TaNbMoMn in P4mm, (110) surface, 6.6 Å film; r2SCAN; largest local spin magnetic moment μ$_{spin}$: 3.456 Bohr magnetons
UOS in P4/nmm, (100) surface, 7.5 Å film; PBEsol; largest local spin magnetic moment μ$_{spin}$: 1.725 Bohr magnetons
K$_2$PuCl$_6$ in #12; PBEsol; largest local spin magnetic moment μ$_{spin}$: 4.278 Bohr magnetons
Cs$_2$NiCl$_5$ in #107, (100) surface, slab thickness = 10.8 Å; PBEsol; largest local spin magnetic moment μ$_{spin}$: 0.661 Bohr magnetons
CsVS2O8 in P-3; MGGAC; largest local spin magnetic moment μ$_{spin}$: 1.877 Bohr magnetons
MoTlOCl$_4$ in #5, isolated sheet, 1 monolayer; MS-PBEl; largest local spin magnetic moment μ$_{spin}$: 0.829 Bohr magnetons
ZnVF$_5$ in #15; r²SCAN+rVV10; largest local spin magnetic moment μ$_{spin}$: 1.629 Bohr magnetons
CaLa2RuO6 in P21/c; BEEF-vdW; largest local spin magnetic moment μ$_{spin}$: 1.461 Bohr magnetons
Cs4Cl3Br in Pm-3m, neutral Cs vacancy (next to 2 Br and 4 Cl), 32-atom cell; PBEsol; largest local spin magnetic moment μ$_{spin}$: 0.156 Bohr magnetons
RbCrCl$_3$ in #15, (100) surface, slab thickness = 12.0 Å; r2SCAN (remark: not the ground state); largest local spin magnetic moment μ$_{spin}$: 3.584 Bohr magnetons
IrCo5Ni4 in P3m1; PBEsol; largest local spin magnetic moment μ$_{spin}$: 1.703 Bohr magnetons
TlO$_3$Cl in #160, neutral Cl vacancy, 35-atom supercell; PBEsol (remark: doubtful: the cell's symmetry or starting geometry may have kept it from a lower structure); largest local spin magnetic moment μ$_{spin}$: 0.278 Bohr magnetons
Hf$_2$ZrV$_2$Se$_{10}$ in #12, Se-site P (next to 2 Hf and 1 V), 5% P-doped; rVV10; largest local spin magnetic moment μ$_{spin}$: 1.335 Bohr magnetons
Ca2Cr3O8 in C2/m, (110) surface, 5.1 Å film; HSE06 (remark: doubtful: the cells may be in different spin or electronic states, so their differences needn't come from the stated change); largest local spin magnetic moment μ$_{spin}$: 2.587 Bohr magnetons
VPtSSe$_3$ in #8; HSE12s; largest local spin magnetic moment μ$_{spin}$: 1.391 Bohr magnetons
OsAl, (110) film, about 11 Å thick, with Fe for the outermost Os; HSE06; largest local spin magnetic moment μ$_{spin}$: 2.970 Bohr magnetons
LiLa$_2$FeO$_6$ in #148; OFR2 (remark: not the ground state); largest local spin magnetic moment μ$_{spin}$: 2.312 Bohr magnetons
Na$_2$MoCl$_4$F$_2$ in #12; HSE06; largest local spin magnetic moment μ$_{spin}$: 1.705 Bohr magnetons
Ba2VO4 in P21/c, Br substituting for O (site 4 of 4), 1 in 16; PBEsol (remark: doubtful: two programs disagree under PBEsol); largest local spin magnetic moment μ$_{spin}$: 1.168 Bohr magnetons
BaSr2Mn2Si4O14 in C2; PBEsol; largest local spin magnetic moment μ$_{spin}$: 3.611 Bohr magnetons
La2MnNiO6 in P21/c, (010) surface, 10.8 Å film; HSE06; largest local spin magnetic moment μ$_{spin}$: 2.808 Bohr magnetons
Fr$_2$MgH$_4$ in #139, neutral H self-interstitial, 35-atom supercell; r²SCAN+D3(BJ)-ATM (remark: doubtful: differences from other cells or methods may come from unequal k-meshes, smearings or other settings); largest local spin magnetic moment μ$_{spin}$: 0.741 Bohr magnetons
Ba$_3$MgFe$_2$O$_9$ in #164; MGGAC; largest local spin magnetic moment μ$_{spin}$: 2.483 Bohr magnetons
Y2VO5 in C2/c; WC; largest local spin magnetic moment μ$_{spin}$: 0.868 Bohr magnetons
Rb$_2$NaMnF$_6$ in #139, (100) surface, slab thickness = 8.8 Å; HSE06; largest local spin magnetic moment μ$_{spin}$: 3.467 Bohr magnetons
SrMnTeO$_6$ in #149, (11$\bar{2}$0) surface, slab thickness = 7.6 Å; HSE12; largest local spin magnetic moment μ$_{spin}$: 2.772 Bohr magnetons
CsH$_4$AlO$_2$F$_4$ in #15, neutral H vacancy (site 2 of 2), 24-atom supercell; HSE06+SOC (remark: doubtful: differences from other cells or methods may come from unequal k-meshes, smearings or other settings); largest local spin magnetic moment μ$_{spin}$: 0.761 Bohr magnetons
Mg$_2$CuF$_8$ in #12; AM05+U; largest local spin magnetic moment μ$_{spin}$: 1.066 Bohr magnetons
MgMnTe$_2$ in #115; LDA (remark: not the ground state); largest local spin magnetic moment μ$_{spin}$: 4.067 Bohr magnetons
Cr$_2$TiHf$_2$N$_5$ in #166; HSE06; largest local spin magnetic moment μ$_{spin}$: 2.579 Bohr magnetons
InNiO$_3$ in #161, (11$\bar{2}$0) surface, slab thickness = 5.2 Å; PBEsol; largest local spin magnetic moment μ$_{spin}$: 0.694 Bohr magnetons
CuAuF$_5$ in #15; LDA+U; largest local spin magnetic moment μ$_{spin}$: 0.728 Bohr magnetons